Au9Ag2CuIn3 [P3m1] | PBE | formation enthalpy -0.03 eV per atom
ZrTiSi$_4$ [C2/m, no. 12] | PBEsol | D(E) averaged from about 0.4 eV below to about 0.4 eV above E$_F$ 0.271 states/eV per atom
Heusler MnCo2Sb [Fm-3m] | r²SCAN | magnetic moment 1.50 μB/atom
15R-ZnS [R3m] | r²SCAN | energy relative to the P63mc (form 1) phase 0.28 meV atom⁻¹
PZO [P4mm, no. 99] | PBE | a-axis lattice constant 4.164 Å | lattice parameter c 4.319 Å | crystal density 7.683 g/cm3 | average nearest-neighbor distance 2.150 Å | min. Pb–1NN distance 2.576 Å | distance from lead to the furthest atom in its first coordination sphere 2.576 Å [observed: PbZrO3 (Pbam): density 8.3 g/cm³]
aluminum nitride [F-43m, no. 216], under biaxial strain of -2% in the (111) plane | PBE+D3(BJ)-ATM | lowest q = 0 optical phonon frequency ν$_{opt}$ (minus sign if imaginary) 674.7 cm^-1
nickel(II) bromide [R-3m, no. 166] | LDA (VWN) | magnetic moment 0.66 μB/atom
Sn$_5$C$_4$Ge [R3m, no. 160] | rev-vdW-DF2 | V/N 18.4 Å³/atom
RbBi2 [Fd-3m], on the lattice of CsBi2 | PBE+SOC (remark: doubtful) | D(E) averaged from about 0.2 eV below to about 0.2 eV above E$_F$ 0.523 states/eV per atom
Mg$_2$CdZnTe$_4$ [Pm, no. 6] | PBEsol (remark: without LO-TO splitting) | highest phonon wavenumber at q = 0 (without LO–TO splitting) 274 cm^-1
BaPb$_3$Al$_2$Nb$_2$O$_{12}$ [I4mm, no. 107] | RPBE (remark: doubtful: it includes the strain energy of another functional's geometry) | formation enthalpy -2.11 eV per atom
Ga$_5$AlAs$_6$ [R3, no. 146], under biaxial strain of +2.4% in the (0001) plane | HSE06 | calculated minimum direct energy gap 0.837 eV